{"compound": "6L WSe2 (AbA/BcB/CaC/AbA/CaC/AbA)", "system": "stacking sequence read from the bottom up, capital letters denote anions", "method": "HSE06-D3(BJ) on r²SCAN+rVV10 geometries", "remark": "not checked against measurements", "electrostatic potential difference (vacuum above minus vacuum below) [mV]": -136.7, "2D polarization Pz (+z upward, normal to the layers) [pC/m]": -1.21}
{"compound": "a bilayer of GaSe-type Ga2SSe (Se-Ga-Ga-S from the bottom) on PtSe2 in AbC BccB stacking", "system": "sites lettered from the bottom, anions in capitals, strained to a common lattice", "method": "rev-vdW-DF2", "remark": "not checked against measurements", "electrostatic potential difference (vacuum above minus vacuum below) [mV]": -129.3, "rigid-layer shear mode frequency [1/cm]": 13.3, "ω_LBM (rigid layers) [1/cm]": 26.8}
{"compound": "bilayer of boron phosphide on MoSSe (Se-Mo-S from the bottom) in AbA Bc stacking", "system": "stacking listed bottom to top, anions in uppercase, layers strained to a common in-plane lattice constant", "method": "optB86b-vdW", "remark": "not checked against measurements", "electrostatic potential difference (vacuum above minus vacuum below) [mV]": -520.7, "rigid-layer shear mode frequency [1/cm]": 28.6, "ω_LBM (rigid layers) [1/cm]": 58.7}
{"compound": "bilayer van der Waals heterostructure of MgBr2 on SnSe2 with parallel AbC BcA stacking", "system": "stacking listed bottom to top, anions in uppercase, layers strained to a common in-plane lattice constant", "method": "rev-vdW-DF2", "remark": "not checked against measurements", "electrostatic potential difference (vacuum above minus vacuum below) [mV]": 124.9, "rigid-layer shear mode frequency [1/cm]": 13.2, "ω_LBM (rigid layers) [1/cm]": 28.3}
{"compound": "bilayer of GaSe-type Ga2SSe (Se-Ga-Ga-S from the bottom) on GaSe midway between AbbA BccB and AbbA CaaC stacking", "system": "stacking listed bottom to top, anions in uppercase, layers strained to a common in-plane lattice constant", "method": "HSE06-D3(BJ) on r²SCAN+rVV10 geometries", "remark": "not checked against measurements", "electrostatic potential difference (vacuum above minus vacuum below) [mV]": -215.3}
{"compound": "SnSe2-supported SnSSe layer (S-Sn-Se upward) in AbC BaC registry", "system": "stacking listed bottom to top, anions in uppercase, layers strained to a common in-plane lattice constant", "method": "optB86b-vdW", "remark": "not checked against measurements", "electrostatic potential difference (vacuum above minus vacuum below) [mV]": 157.0, "rigid-layer shear mode frequency [1/cm]": 19.7, "ω_LBM (rigid layers) [1/cm]": 27.6}
{"compound": "parallel bilayer of CdI2-type ZnBr2 on HfSe2 in AbC BcA stacking", "system": "stacking listed bottom to top, anions in uppercase, layers strained to a common in-plane lattice constant", "method": "rev-vdW-DF2", "remark": "not checked against measurements", "electrostatic potential difference (vacuum above minus vacuum below) [mV]": 49.4, "rigid-layer shear mode frequency [1/cm]": 11.2, "ω_LBM (rigid layers) [1/cm]": 27.4}
{"compound": "AbC BcA-stacked PtSSe/HfS2 heterobilayer with PtSSe on top, ordered Se-Pt-S from the bottom", "system": "stacking listed bottom to top, anions in uppercase, layers strained to a common in-plane lattice constant", "method": "HSE06-D3(BJ) on r²SCAN+rVV10 geometries", "remark": "not checked against measurements", "electrostatic potential difference (vacuum above minus vacuum below) [mV]": -771.9}
{"compound": "a bilayer of H-MoSeTe (Se-Mo-Te from the bottom) in AbA BcB stacking", "system": "sites lettered from the bottom, anions in capitals", "method": "HSE06-D3(BJ) on r²SCAN+rVV10 geometries", "remark": "not checked against measurements", "electrostatic potential difference (vacuum above minus vacuum below) [mV]": 1459.9}
{"compound": "bilayer of α-In2Se3-type Al2Se3 (fourfold side down) in AbBcA CaAbC stacking", "system": "stacking sequence read from the bottom up, capital letters denote anions", "method": "rev-vdW-DF2", "remark": "not checked against measurements; rough, as the gap is nearly or fully closed", "electrostatic potential difference (vacuum above minus vacuum below) [mV]": -3300.0, "rigid-layer shear mode frequency [1/cm]": 12.6, "ω_LBM (rigid layers) [1/cm]": 26.4}
{"compound": "monolayer SnSSe on monolayer GaSe, S-Sn-Se from the bottom, in AbbA BaC stacking", "system": "stacking listed bottom to top, anions in uppercase, layers strained to a common in-plane lattice constant", "method": "HSE06-D3(BJ) on r²SCAN+rVV10 geometries", "remark": "not checked against measurements", "electrostatic potential difference (vacuum above minus vacuum below) [mV]": 260.7}